DFT results

- CaHF [Pmc2$_1$]: SevenNet-l3i5+D3(BJ) (machine-learned potential) ΔE$_f$ -2.3 eV/atom
- La2Pt2Mg [P4/mbm]: PBEsol ΔE$_f$ -0.9 eV/atom
- Ca2BeN2 [I4/mmm]: r2SCAN+rVV10 (remark: doubtful: it includes the strain energy of another functional's geometry) ΔE$_f$ -1.2 eV/atom
- Na$_2$ScSbS$_4$ [P2/m]: SG4 ΔE$_f$ -1.2 eV/atom
- CsRbAg$_6$Se$_4$ [Cm]: MS-B86bl (remark: doubtful: it includes the strain energy of another functional's geometry) ΔE$_f$ -0.4 eV/atom
- CaPb4Te2Se3 [Cm]: PET-OMat-S (machine-learned potential) ΔE$_f$ -0.8 eV/atom
- CaMo$_2$O$_6$ [C2/m]: BLYP (remark: doubtful: it includes the strain energy of another functional's geometry) ΔE$_f$ -2.4 eV/atom
- Mg$_7$In [P$\bar{6}$m2]: TPSS ΔE$_f$ 0.0 eV/atom
- V$_4$Ru$_3$Co [P4/mmm]: r2SCAN ΔE$_f$ -0.3 eV/atom
- GaSO3H [P-1]: PBEsol ΔE$_f$ -1.1 eV/atom
- Zr$_2$InGa$_2$ [P4/mbm]: r2SCAN ΔE$_f$ -0.6 eV/atom
- TaNbAgS$_4$ [P3m1], 2D form, 1-layer slab: LDA (remark: doubtful: it includes the strain energy of another functional's geometry) ΔE$_f$ -1.0 eV/atom
- Co$_6$Mg$_3$AlSi$_2$ [Immm]: r2SCAN ΔE$_f$ -0.2 eV/atom
- In$_2$SbTe [P4/mmm]: r2SCAN+D4 (remark: doubtful: it includes the strain energy of another functional's geometry) ΔE$_f$ -0.3 eV/atom
- Cs2CdGeSO3 [P1]: MACE-MPA-0 (machine-learned potential) ΔE$_f$ -1.4 eV/atom
- YCuBi2 [P4/nmm]: r2SCAN+D3(BJ) ΔE$_f$ -0.5 eV/atom
- Zr$_5$Sc$_3$Fe$_2$Co$_6$ [C2]: MACE-MPA-0 (machine-learned potential) ΔE$_f$ -0.3 eV/atom
- MoPO4F [C2/c]: r2SCAN (remark: doubtful: it includes the strain energy of another functional's geometry) ΔE$_f$ -2.3 eV/atom
- Cu$_3$SnO$_4$ [I4mm]: rev-vdW-DF2 ΔE$_f$ -0.7 eV/atom
- MgCdZn$_2$Te$_4$ [P3m1]: PBEsol ΔE$_f$ -0.5 eV/atom
- ScTi4Ir5 [P4/mmm]: HSE06 (remark: doubtful: it includes the strain energy of another functional's geometry) ΔE$_f$ -1.1 eV/atom
- MgBe2Zn2S5 [R3m]: r2SCAN ΔE$_f$ -1.2 eV/atom
- Ni$_4$Au$_3$In$_3$ [P2/m]: PBEsol ΔE$_f$ -0.1 eV/atom
- ordered Nb$_3$Te$_{0.5}$S$_{0.5}$ [Pm$\bar{3}$]: AM05 ΔE$_f$ -0.2 eV/atom
- HfZrSSe$_3$ [Cm], 2D form, 1-layer slab: LDA (remark: doubtful: it includes the strain energy of another functional's geometry) ΔE$_f$ -1.4 eV/atom
- GeSeTe [C2/m]: HSE06+D3(BJ) (remark: doubtful: it includes the strain energy of another functional's geometry) ΔE$_f$ -0.1 eV/atom
- La$_3$BiS$_2$ [P$\bar{3}$m1]: PBEsol ΔE$_f$ -1.8 eV/atom
- SrCa$_2$Ga [P4/mmm]: HSE06 (remark: doubtful: it includes the strain energy of another functional's geometry) ΔE$_f$ -0.2 eV/atom
- ScTiAg$_4$ [P4/mmm]: LDA (remark: doubtful: it includes the strain energy of another functional's geometry) ΔE$_f$ -0.2 eV/atom
- CdZn$_6$Te$_7$ [R3m]: PBEsol ΔE$_f$ -0.4 eV/atom
- ZnOsF$_6$ [P3]: SOGGA ΔE$_f$ -1.7 eV/atom
- TaPt [Pmma]: PET-OMAD-S (machine-learned potential) ΔE$_f$ -0.7 eV/atom